PBEsol gives Si: the Si(001) surface with 1 P and 1 H added, structure 9761d4 an energy relative to the starting structure of -0.23 eV.
PBEsol gives MoS2: monolayer MoS2 with 2 C and 1 O added, and 2 S removed, structure 7753af an energy relative to the starting structure of -1.07 eV.
PBEsol gives Al2O3: α-Al2O3 with 1 Hf, 2 O and 1 H added, and 1 Al removed, in charge state +2, structure 66a205 an energy relative to the starting structure of -0.57 eV.
r²SCAN gives AlN: AlN with 1 C and 2 O added, and 2 N removed, in charge state −2, structure 4df0c4 an energy relative to the starting structure of -1.96 eV.
r²SCAN predicts that SiO2: α-quartz with 1 N, 2 Na and 2 H added, and 1 O removed, in charge state +1, structure f29315 has an energy relative to the starting structure of -0.19 eV.
r²SCAN predicts that WSe2: monolayer WSe2 with 2 O added and 1 Se removed, structure 94c1af has an energy relative to the starting structure of 0.28 eV.
r²SCAN gives HfO2: polar orthorhombic HfO2 with 1 N, 1 Y and 1 H added, and 1 Hf and 1 O removed, in charge state −1, structure e94ee3 an energy relative to the starting structure of -0.90 eV.
PBEsol predicts that SiC: 4H-SiC with 1 C, 1 O and 1 P added, in charge state −1, structure 23a06c has an energy relative to the starting structure of -0.06 eV.